Relaxed structures from a DFT study of Zn on Al's site at the Al core of the 30° Shockley partial in AlP (F-43m)

They can include metastable forms and reference structures, such as a clean host or a free molecule. Learned potentials proposed many of the starting structures, and made any amorphous part.

The defect in the dipole's cell (Al287P288Zn, charge +1), relaxed in r2SCAN:
576
Lattice="20.7067 -18.9869 0.9243 19.6401 18.9869 -0.847 0 0 15.4947" pbc="T T T"
P 12.065 9.079 -0.359
Al 27.742 9.868 -0.306
P 16.6 5.921 -0.196
P 23.321 5.912 -0.162
Al 18.842 6.703 -0.163
Al 25.547 6.705 -0.212
P 18.815 9.073 -0.182
P 25.518 9.072 -0.225
Al 14.317 9.865 -0.25
Al 21.052 9.858 -0.176
P 14.341 12.244 -0.234
Al 16.592 13.029 -0.16
Al 23.285 13.017 -0.176
P 21.159 2.752 -0.078
Al 23.385 3.543 -0.096
Al 16.668 3.555 -0.127
P 21.054 12.23 -0.148
P 16.654 15.403 -0.083
P 23.307 15.388 -0.106
Al 18.906 16.206 -0.057
Al 14.696 0.402 0.043
Al 21.284 0.384 0.042
P 12.533 -0.445 0.129
Al 19.191 -2.769 0.165
Al 25.934 -2.772 0.237
Al 12.556 -2.819 0.273
P 28.291 -6.715 0.379
Al 10.36 -6.079 0.447
P 30.553 -3.486 0.381
Al 30.535 -5.882 0.468
P 10.396 -3.754 0.452
P 8.101 -6.763 0.568
Al 5.882 -2.796 0.679
Al 32.823 -2.723 0.775
P 5.931 -0.412 0.81
Al 3.773 0.427 0.912
P 39.788 -0.403 1.003
P 32.981 -0.356 1.115
Al 37.565 0.398 1.051
P 4.087 2.782 1.154
Al 6.363 3.55 1.222
P 6.419 5.922 1.325
Al 33.308 3.618 1.398
P 33.351 5.979 1.446
Al 8.68 6.682 1.502
P 9.252 -0.594 1.612
P 11.029 2.713 1.609
P 31.079 2.925 1.571
Al 28.878 6.771 1.61
P 28.868 9.126 1.62
Al 10.941 9.892 1.557
Al 13.27 3.545 1.725
P 13.215 5.916 1.651
P 26.672 5.929 1.719
Al 15.463 6.704 1.727
P 15.447 9.078 1.698
Al 24.402 9.857 1.721
P 24.396 12.226 1.746
P 17.798 2.759 1.833
P 24.51 2.756 1.847
Al 20.033 3.545 1.848
Al 26.727 3.557 1.783
P 19.967 5.914 1.783
Al 22.201 6.7 1.775
P 22.171 9.07 1.758
Al 17.693 9.863 1.751
P 17.707 12.237 1.778
Al 19.948 13.027 1.797
P 28.993 -0.423 1.9
P 20 15.401 1.873
Al 22.237 16.204 1.856
P 15.725 -0.398 2.034
P 22.415 -0.41 1.991
Al 11.358 0.384 1.983
Al 17.948 0.394 1.991
Al 24.632 0.387 1.976
P 18.085 -16.216 2.107
Al 20.322 -15.417 2.076
P 20.325 -3.562 2.11
Al 15.853 -2.767 2.136
Al 22.558 -2.777 2.119
P 20.39 -13.045 2.159
Al 22.631 -12.257 2.171
Al 15.939 -12.233 2.216
P 15.941 -9.867 2.245
P 22.653 -9.884 2.202
Al 18.174 -9.084 2.202
Al 24.898 -9.101 2.247
P 18.15 -6.715 2.189
P 24.889 -6.727 2.222
Al 20.384 -5.931 2.175
P 13.635 -3.57 2.232
P 27.09 -3.566 2.206
Al 29.327 -2.743 2.246
Al 31.054 0.647 2.155
Al 13.676 -5.941 2.268
Al 27.133 -5.937 2.291
Al 9.224 -2.898 2.302
P 29.408 -9.915 2.386
Al 11.468 -9.103 2.376
P 11.455 -6.743 2.408
P 31.667 -6.703 2.432
Al 6.982 -5.981 2.516
Al 33.926 -5.94 2.618
P 6.997 -3.616 2.566
Al 7.24 0.395 2.621
P 33.98 -3.563 2.691
Al 36.25 -2.782 2.785
P 2.744 -0.406 2.857
Al 0.533 0.404 2.901
P 36.458 -0.412 2.972
Al 34.242 0.373 3.041
P 7.543 2.716 3.144
P 34.391 2.76 3.296
Al 32.24 6.752 3.403
Al 9.825 3.459 3.482
Al 30.032 3.684 3.549
P 9.818 5.854 3.466
P 29.995 6.032 3.535
P 12.065 9.076 3.515
Al 12.063 6.688 3.567
P 25.525 9.082 3.649
Al 14.316 9.864 3.624
Al 27.749 9.887 3.57
P 14.339 12.242 3.64
P 14.406 2.753 3.701
P 27.858 2.761 3.711
P 16.594 5.914 3.679
P 23.326 5.918 3.712
Al 18.837 6.701 3.711
Al 25.552 6.713 3.658
P 18.815 9.074 3.691
Al 21.054 9.863 3.697
P 21.064 12.237 3.725
Al 16.589 13.025 3.716
Al 23.299 13.03 3.697
P 21.166 2.756 3.795
Al 16.656 3.543 3.75
Al 23.39 3.548 3.775
P 16.645 15.399 3.796
P 23.355 15.408 3.766
Al 18.894 16.202 3.82
P 19.09 -0.404 3.925
P 25.75 -0.409 3.937
Al 14.54 0.393 3.937
Al 21.307 0.389 3.918
Al 27.969 0.378 3.874
P 21.431 -16.211 4.006
Al 23.68 -15.414 4.021
Al 19.205 -2.771 4.04
P 12.279 -0.409 4.048
Al 16.975 -15.418 4.058
P 17.04 -13.043 4.137
P 23.751 -13.043 4.11
Al 19.275 -12.25 4.103
P 19.289 -9.877 4.136
Al 21.528 -9.091 4.135
P 21.512 -6.719 4.119
Al 17.034 -5.931 4.128
Al 23.753 -5.937 4.145
P 16.98 -3.563 4.069
P 23.699 -3.567 4.075
Al 25.936 -2.772 4.112
Al 26.001 -12.259 4.177
P 26.034 -9.881 4.195
Al 14.829 -9.088 4.194
P 14.807 -6.723 4.188
P 28.298 -6.704 4.249
P 30.572 -3.464 4.241
Al 12.492 -2.774 4.152
P 12.603 -9.881 4.28
Al 28.285 -9.094 4.299
Al 10.306 -5.916 4.329
Al 30.543 -5.869 4.336
P 10.257 -3.509 4.341
P 8.094 -6.735 4.444
Al 5.956 -2.792 4.547
Al 32.868 -2.759 4.632
P 6.222 -0.416 4.638
Al 3.955 0.395 4.759
Al 31.135 0.65 4.764
P 39.756 -0.409 4.889
Al 37.549 0.401 4.937
P 33.203 -0.428 5.018
P 4.118 2.764 5.018
Al 6.381 3.54 5.078
P 6.428 5.916 5.187
Al 33.346 3.634 5.258
P 33.364 5.99 5.322
Al 8.684 6.683 5.368
Al 10.941 9.894 5.428
P 10.984 2.683 5.509
P 31.14 2.904 5.465
P 13.203 5.898 5.529
Al 28.879 6.769 5.484
P 28.869 9.124 5.494
Al 13.245 3.521 5.609
Al 26.727 3.559 5.631
P 26.672 5.929 5.589
Al 15.454 6.695 5.601
Al 22.199 6.701 5.645
P 15.444 9.07 5.572
P 22.168 9.07 5.631
Al 17.69 9.859 5.624
Al 24.399 9.854 5.593
P 24.39 12.221 5.624
P 17.802 2.76 5.702
P 24.512 2.756 5.718
Al 20.035 3.547 5.718
P 19.966 5.915 5.655
P 17.708 12.234 5.651
Al 19.949 13.027 5.668
P 20.004 15.401 5.74
Al 22.241 16.209 5.716
P 15.74 -0.405 5.844
P 29.211 -0.348 5.82
Al 17.956 0.394 5.834
P 22.423 -0.408 5.876
Al 24.641 0.389 5.856
P 18.083 -16.213 5.979
Al 20.32 -15.412 5.95
P 20.389 -13.04 6.033
Al 22.63 -12.246 6.045
P 20.329 -3.559 5.991
Al 15.853 -2.772 5.992
Al 22.563 -2.775 5.996
Al 15.951 -12.226 6.089
P 15.946 -9.861 6.125
P 22.657 -9.874 6.075
Al 18.179 -9.08 6.079
Al 24.903 -9.09 6.122
P 18.153 -6.711 6.069
P 24.902 -6.714 6.095
Al 13.68 -5.947 6.124
Al 20.388 -5.929 6.051
P 13.636 -3.579 6.063
P 27.123 -3.54 6.074
Al 29.366 -2.705 6.112
Al 11.236 0.374 6.067
Al 11.469 -9.109 6.214
P 11.457 -6.75 6.212
Al 27.148 -5.92 6.162
P 29.409 -9.914 6.256
P 31.666 -6.699 6.303
Al 6.976 -5.989 6.404
Al 9.195 -2.893 6.404
Al 33.929 -5.952 6.498
P 6.974 -3.629 6.48
P 33.983 -3.575 6.577
Al 36.252 -2.784 6.669
P 2.769 -0.399 6.665
Al 0.552 0.405 6.739
Al 7.116 0.417 6.71
P 36.47 -0.413 6.881
Al 34.281 0.429 6.931
P 7.503 2.752 7.039
P 9.205 -0.584 7.083
P 34.416 2.792 7.173
P 9.81 5.868 7.341
Al 32.241 6.769 7.272
Al 9.8 3.479 7.37
Al 30.012 3.654 7.389
P 30.007 6.006 7.404
Al 12.06 6.692 7.44
P 12.065 9.08 7.387
Al 27.741 9.87 7.444
Al 25.546 6.705 7.529
P 25.518 9.072 7.521
Al 14.318 9.861 7.5
P 14.344 12.238 7.518
P 14.43 2.757 7.57
P 27.838 2.787 7.583
Al 23.385 3.546 7.645
Al 16.666 3.556 7.62
P 16.598 5.923 7.552
P 23.32 5.914 7.585
Al 18.84 6.705 7.584
P 18.813 9.074 7.565
Al 21.051 9.86 7.571
P 21.053 12.231 7.6
Al 16.594 13.025 7.591
Al 23.284 13.018 7.572
P 23.306 15.389 7.642
Al 28.01 0.428 7.708
P 21.16 2.754 7.668
P 16.658 15.4 7.673
Al 18.91 16.205 7.696
P 19.058 -0.4 7.802
P 25.804 -0.402 7.8
Al 14.693 0.402 7.79
Al 21.286 0.386 7.792
P 21.438 -16.21 7.873
Al 17.004 -15.406 7.939
Al 23.688 -15.415 7.883
P 16.963 -3.555 7.943
P 23.715 -3.558 7.948
Al 19.192 -2.767 7.913
P 12.531 -0.445 7.876
P 17.049 -13.035 8.013
P 23.754 -13.043 7.975
Al 26.007 -12.268 8.044
Al 19.283 -12.244 7.98
P 19.297 -9.873 8.01
Al 21.535 -9.086 8.01
P 21.521 -6.715 7.993
Al 17.024 -5.925 8.003
Al 23.762 -5.931 8.018
Al 12.555 -2.819 8.02
Al 25.957 -2.77 7.981
P 26.035 -9.887 8.067
Al 14.82 -9.08 8.068
P 14.792 -6.712 8.065
P 28.295 -6.707 8.123
P 30.56 -3.478 8.118
P 12.585 -9.854 8.154
Al 28.285 -9.098 8.171
Al 10.359 -6.078 8.194
Al 30.54 -5.884 8.212
P 10.395 -3.753 8.199
P 8.1 -6.762 8.318
Al 5.881 -2.794 8.427
Al 32.841 -2.787 8.503
P 5.93 -0.411 8.56
Al 3.773 0.428 8.663
P 33.102 -0.408 8.824
P 39.808 -0.406 8.763
Al 37.594 0.402 8.819
P 4.086 2.783 8.902
Al 6.363 3.55 8.97
Al 33.369 3.639 9.135
P 6.419 5.922 9.072
P 33.358 5.991 9.191
Al 8.68 6.682 9.249
Al 31.114 0.643 9.257
P 31.125 2.932 9.342
Al 10.94 9.891 9.304
P 9.252 -0.593 9.359
P 11.029 2.713 9.356
P 13.214 5.917 9.398
Al 28.881 6.763 9.353
P 15.447 9.078 9.449
P 28.87 9.119 9.366
Al 13.269 3.546 9.472
Al 26.714 3.567 9.52
P 19.964 5.915 9.529
P 26.671 5.934 9.462
Al 15.462 6.704 9.476
Al 22.198 6.702 9.52
P 22.169 9.072 9.505
Al 17.692 9.862 9.501
Al 24.4 9.857 9.466
P 17.707 12.236 9.53
P 24.395 12.226 9.493
Al 19.948 13.026 9.547
P 17.796 2.76 9.578
P 24.506 2.756 9.588
Al 20.031 3.547 9.592
P 20 15.4 9.626
Al 22.238 16.204 9.606
P 22.433 -0.407 9.732
P 29.117 -0.388 9.731
Al 11.357 0.384 9.73
Al 17.944 0.395 9.736
Al 24.654 0.39 9.716
Al 20.333 -15.413 9.827
P 15.722 -0.399 9.78
P 18.096 -16.211 9.861
P 20.395 -13.041 9.908
Al 22.636 -12.252 9.919
P 22.659 -9.878 9.949
Al 18.178 -9.08 9.949
P 18.154 -6.712 9.936
Al 20.389 -5.928 9.921
P 20.331 -3.558 9.856
Al 15.852 -2.767 9.883
Al 22.566 -2.774 9.865
Al 15.951 -12.227 9.962
P 15.945 -9.862 9.992
Al 24.904 -9.093 9.994
P 24.9 -6.717 9.969
Al 13.676 -5.942 10.015
Al 27.146 -5.927 10.04
P 13.634 -3.571 9.978
P 27.117 -3.546 9.955
Al 9.224 -2.898 10.05
Al 29.371 -2.762 10.015
P 29.407 -9.915 10.132
Al 11.469 -9.105 10.121
P 11.454 -6.745 10.155
P 31.665 -6.703 10.18
Al 6.981 -5.979 10.264
P 6.997 -3.614 10.314
Al 33.925 -5.946 10.369
P 33.974 -3.568 10.448
Al 7.241 0.395 10.369
Al 36.245 -2.785 10.536
P 2.746 -0.407 10.61
P 36.435 -0.408 10.72
Al 0.536 0.404 10.662
Al 34.24 0.429 10.818
P 7.543 2.716 10.891
P 34.402 2.796 11.057
Al 9.825 3.46 11.229
P 9.818 5.854 11.213
Al 32.245 6.751 11.155
Al 29.992 3.663 11.325
P 30.002 6.009 11.273
Al 12.063 6.689 11.314
P 12.065 9.077 11.263
Al 27.749 9.887 11.313
P 14.406 2.753 11.448
P 16.594 5.913 11.427
Al 25.548 6.717 11.404
P 18.816 9.073 11.439
P 25.524 9.084 11.394
Al 14.315 9.867 11.375
Al 21.054 9.862 11.445
P 14.334 12.247 11.395
Al 23.3 13.029 11.445
P 21.161 2.755 11.538
P 27.822 2.779 11.46
Al 16.655 3.543 11.498
Al 23.383 3.55 11.518
P 23.323 5.919 11.456
Al 18.837 6.701 11.46
P 21.065 12.236 11.473
Al 16.586 13.028 11.466
P 16.638 15.403 11.548
P 23.356 15.406 11.514
Al 18.889 16.202 11.57
P 19.087 -0.404 11.666
P 25.769 -0.408 11.673
Al 14.539 0.393 11.684
Al 21.303 0.389 11.654
Al 27.972 0.422 11.672
P 21.433 -16.211 11.759
Al 16.995 -15.407 11.814
Al 23.681 -15.414 11.771
P 16.98 -3.563 11.814
P 23.705 -3.563 11.821
Al 19.204 -2.772 11.785
P 12.278 -0.409 11.796
P 17.045 -13.034 11.888
P 23.751 -13.043 11.859
Al 26.001 -12.26 11.924
Al 19.28 -12.245 11.852
P 19.292 -9.873 11.884
P 26.032 -9.883 11.943
Al 14.828 -9.089 11.942
Al 21.531 -9.088 11.882
P 14.806 -6.724 11.935
P 21.514 -6.717 11.866
Al 17.034 -5.931 11.875
Al 23.756 -5.936 11.893
Al 12.492 -2.775 11.899
Al 25.945 -2.775 11.864
P 12.601 -9.883 12.026
Al 28.283 -9.098 12.047
P 28.293 -6.709 12
P 30.564 -3.484 12.011
Al 10.306 -5.917 12.076
Al 30.539 -5.884 12.091
P 10.257 -3.51 12.087
P 8.094 -6.736 12.19
Al 5.957 -2.792 12.295
Al 32.847 -2.747 12.383
P 6.225 -0.416 12.386
Al 3.959 0.394 12.509
P 39.734 -0.408 12.639
P 33.07 -0.397 12.68
Al 37.521 0.4 12.698
P 4.119 2.763 12.767
Al 6.382 3.539 12.827
P 6.428 5.915 12.934
Al 33.327 3.645 13.026
P 33.361 5.999 13.076
Al 8.684 6.682 13.116
Zn 31.087 0.64 13.192
P 31.117 2.927 13.215
Al 28.88 6.765 13.229
P 28.869 9.121 13.233
Al 10.941 9.892 13.177
P 10.985 2.683 13.257
P 13.203 5.898 13.276
P 26.667 5.937 13.334
Al 15.455 6.695 13.349
P 15.444 9.071 13.32
Al 24.4 9.853 13.341
P 17.802 2.759 13.449
Al 13.246 3.521 13.356
Al 26.703 3.571 13.398
P 19.967 5.914 13.402
Al 22.2 6.699 13.394
P 22.169 9.068 13.379
Al 17.69 9.859 13.372
P 17.708 12.234 13.397
P 24.391 12.22 13.371
Al 19.949 13.026 13.415
P 24.495 2.755 13.46
Al 20.036 3.545 13.466
P 20.004 15.401 13.487
Al 22.241 16.208 13.463
P 15.74 -0.405 13.591
P 22.406 -0.411 13.609
P 29.099 -0.401 13.602
Al 17.956 0.393 13.579
Al 24.62 0.387 13.59
P 18.078 -16.216 13.736
Al 20.317 -15.414 13.703
P 20.325 -3.561 13.736
Al 15.853 -2.773 13.739
Al 22.558 -2.778 13.741
P 20.386 -13.043 13.782
Al 22.627 -12.25 13.794
Al 15.949 -12.223 13.841
P 22.652 -9.879 13.823
Al 18.177 -9.08 13.827
P 18.151 -6.712 13.815
P 24.891 -6.724 13.844
Al 20.386 -5.93 13.798
P 13.636 -3.579 13.81
P 27.101 -3.562 13.831
Al 11.237 0.374 13.815
P 15.945 -9.859 13.873
Al 24.898 -9.098 13.87
Al 13.679 -5.948 13.872
Al 27.136 -5.936 13.916
Al 29.341 -2.738 13.886
P 29.409 -9.916 14.004
Al 11.468 -9.111 13.963
P 11.457 -6.751 13.959
P 31.664 -6.704 14.056
Al 6.977 -5.99 14.151
Al 33.919 -5.932 14.249
P 6.976 -3.63 14.227
Al 9.196 -2.893 14.151
P 33.96 -3.552 14.335
Al 36.231 -2.776 14.416
P 2.765 -0.399 14.41
Al 0.546 0.403 14.484
Al 7.119 0.417 14.458
P 36.385 -0.401 14.619
Al 34.161 0.416 14.684
P 9.207 -0.584 14.83
P 7.505 2.752 14.787
P 34.386 2.782 14.929
Al 32.231 6.769 15.03
Al 9.801 3.479 15.117
Al 29.99 3.664 15.148
P 9.811 5.868 15.089
P 29.993 6.018 15.153
Al 12.06 6.692 15.188
P 14.431 2.757 15.318
P 27.816 2.781 15.323
P 19.056 -0.401 15.547
P 25.727 -0.41 15.538
Al 27.926 0.412 15.461
P 21.437 -16.213 15.622
Al 23.687 -15.417 15.631
Al 16.975 -15.415 15.689
P 23.752 -13.046 15.723
Al 19.274 -12.25 15.728
P 21.512 -6.722 15.74
P 16.962 -3.556 15.691
P 23.697 -3.568 15.695
P 17.04 -13.042 15.762
Al 26.005 -12.271 15.792
P 19.291 -9.879 15.758
P 26.033 -9.892 15.815
Al 14.817 -9.08 15.817
Al 21.528 -9.093 15.758
P 14.791 -6.712 15.813
Al 17.023 -5.926 15.75
Al 23.752 -5.939 15.767
P 12.582 -9.853 15.903
Al 28.283 -9.102 15.92
